DFT results

PBE+U gives CrEuC3 [Pmma] a computed gap between occupied and unoccupied bands at the sampled k-points (may overestimate the band gap, reported as 0 below 0.1 eV) of 0.00 eV. PBE gives FeMoP [Pnma] a computed gap between occupied and unoccupied bands at the sampled k-points (may overestimate the band gap, reported as 0 below 0.1 eV) of 0.00 eV. PBE+U predicts that 6H-CoBa3Sb2O9 has a computed gap between occupied and unoccupied bands at the sampled k-points (may overestimate the band gap, reported as 0 below 0.1 eV) of 1.99 eV. PBE+U gives GdBO3 [C2/c] a computed gap between occupied and unoccupied bands at the sampled k-points (may overestimate the band gap, reported as 0 below 0.1 eV) of 4.99 eV. r2SCAN gives AlFeCaO4 [Ccc2] a computed gap between occupied and unoccupied bands at the sampled k-points (may overestimate the band gap, reported as 0 below 0.1 eV) of 2.18 eV. PBE+U predicts that Mn3Li2Na4O6 [C2/c] has a computed gap between occupied and unoccupied bands at the sampled k-points (may overestimate the band gap, reported as 0 below 0.1 eV) of 1.15 eV. PBE gives Tb3Mn6GeSi2 [P63/mmc] (remark: 4f levels left out) a computed gap between occupied and unoccupied bands at the sampled k-points (may overestimate the band gap, reported as 0 below 0.1 eV) of 0.00 eV. PBE+U gives MnZnNa2F7 [Imma] a computed gap between occupied and unoccupied bands at the sampled k-points (may overestimate the band gap, reported as 0 below 0.1 eV) of 1.28 eV. PBE+U gives Mn2Tl3F7 [I4/mmm] a computed gap between occupied and unoccupied bands at the sampled k-points (may overestimate the band gap, reported as 0 below 0.1 eV) of 3.20 eV. r2SCAN predicts that NiCrCa3O6 [C2/c] has a computed gap between occupied and unoccupied bands at the sampled k-points (may overestimate the band gap, reported as 0 below 0.1 eV) of 0.20 eV. PBE+U gives Mn3Li3O4F4 [C2/m] a computed gap between occupied and unoccupied bands at the sampled k-points (may overestimate the band gap, reported as 0 below 0.1 eV) of 0.92 eV. PBE+U gives Cr2CaP2O10 [Fddd] a computed gap between occupied and unoccupied bands at the sampled k-points (may overestimate the band gap, reported as 0 below 0.1 eV) of 0.00 eV. PBE+U gives NiPdBa2F9 [P2_1] a computed gap between occupied and unoccupied bands at the sampled k-points (may overestimate the band gap, reported as 0 below 0.1 eV) of 0.67 eV. r2SCAN gives PtFe6O8 [C2/m] a computed gap between occupied and unoccupied bands at the sampled k-points (may overestimate the band gap, reported as 0 below 0.1 eV) of 0.38 eV. PBE predicts that Sn4In2Cr6Dy [Cmmm] (remark: 4f levels left out) has a computed gap between occupied and unoccupied bands at the sampled k-points (may overestimate the band gap, reported as 0 below 0.1 eV) of 0.00 eV. PBE+U gives MnTe2O6 [P2_1/c] a computed gap between occupied and unoccupied bands at the sampled k-points (may overestimate the band gap, reported as 0 below 0.1 eV) of 1.66 eV. r2SCAN predicts that InFeO2 [Fddd] has a computed gap between occupied and unoccupied bands at the sampled k-points (may overestimate the band gap, reported as 0 below 0.1 eV) of 0.00 eV. r2SCAN predicts that Co2Ba3Si4O14 [C2] has a computed gap between occupied and unoccupied bands at the sampled k-points (may overestimate the band gap, reported as 0 below 0.1 eV) of 0.92 eV. PBE+U predicts that GdCrO3 [Pnma] has a computed gap between occupied and unoccupied bands at the sampled k-points (may overestimate the band gap, reported as 0 below 0.1 eV) of 3.10 eV. r2SCAN predicts that HgFe5O8 [I-4m2] has a computed gap between occupied and unoccupied bands at the sampled k-points (may overestimate the band gap, reported as 0 below 0.1 eV) of 0.00 eV. PBE predicts that FeTa3B8 [P6/mmm] has a computed gap between occupied and unoccupied bands at the sampled k-points (may overestimate the band gap, reported as 0 below 0.1 eV) of 0.00 eV. PBE+U predicts that NiMg3Sr4F16 [Cm] has a computed gap between occupied and unoccupied bands at the sampled k-points (may overestimate the band gap, reported as 0 below 0.1 eV) of 5.28 eV. r2SCAN predicts that Ni2KRb2O4 [Cmcm] has a computed gap between occupied and unoccupied bands at the sampled k-points (may overestimate the band gap, reported as 0 below 0.1 eV) of 0.18 eV. r2SCAN predicts that FeCu3Li4F12 [P-1] has a computed gap between occupied and unoccupied bands at the sampled k-points (may overestimate the band gap, reported as 0 below 0.1 eV) of 0.00 eV. PBE+U gives PrCrNbO6 [C2] (remark: 4f levels left out) a computed gap between occupied and unoccupied bands at the sampled k-points (may overestimate the band gap, reported as 0 below 0.1 eV) of 1.24 eV. PBE predicts that Co3NaB [P6/mmm] has a computed gap between occupied and unoccupied bands at the sampled k-points (may overestimate the band gap, reported as 0 below 0.1 eV) of 0.00 eV. PBE predicts that TbIrCoP2 [P3221] (remark: 4f levels left out) has a computed gap between occupied and unoccupied bands at the sampled k-points (may overestimate the band gap, reported as 0 below 0.1 eV) of 0.00 eV. PBE predicts that Ni12YB6 [R-3m] has a computed gap between occupied and unoccupied bands at the sampled k-points (may overestimate the band gap, reported as 0 below 0.1 eV) of 0.00 eV. PBE+U predicts that Mg6CrNi3O12 [R32] has a computed gap between occupied and unoccupied bands at the sampled k-points (may overestimate the band gap, reported as 0 below 0.1 eV) of 0.00 eV. r2SCAN predicts that MnK2RbF7 [P4/mbm] has a computed gap between occupied and unoccupied bands at the sampled k-points (may overestimate the band gap, reported as 0 below 0.1 eV) of 2.12 eV. r2SCAN predicts that CoScNa2F7 [C2/m] has a computed gap between occupied and unoccupied bands at the sampled k-points (may overestimate the band gap, reported as 0 below 0.1 eV) of 1.76 eV. PBE predicts that PdNi3Si6 [R-3m] has a computed gap between occupied and unoccupied bands at the sampled k-points (may overestimate the band gap, reported as 0 below 0.1 eV) of 0.00 eV.